Computed values

Q: What does ωB97M(2)//PBE0-D3(BJ) give for the gas-phase reaction WF2(OH)4 → WF2(OH)3 + OH (remark: not checked against measurements)?
A: The bond dissociation enthalpy at 298 K is 355.2 kJ/mol.

Task: estimate the CCSD(T)//PBE0-D3(BJ) result for the gas-phase reaction ZnI2 → ZnI + I.
Answer: bond dissociation enthalpy at 298 K 314.7 kJ/mol

Task: estimate the ωB97M-V//PBE0-D3(BJ) result for the gas-phase reaction ZrCl3(NH2) → ZrCl2(NH2) + Cl (remark: not checked against measurements).
Answer: bond dissociation enthalpy at 298 K 480.9 kJ/mol, Gibbs free energy of reaction at 298 K and 1 bar 445 kJ/mol, Gibbs free energy of reaction at 500 K and 1 bar 420 kJ/mol and Gibbs free energy of reaction at 700 K and 1 bar 395 kJ/mol

Q: What does ωB97M(2)//PBE0-D3(BJ) give for the gas-phase reaction AlMeCl2(AsH3) → AlMeCl2 + AsH3 (remark: this method missed its lab check)?
A: The bond dissociation enthalpy at 298 K is 45.9 kJ/mol.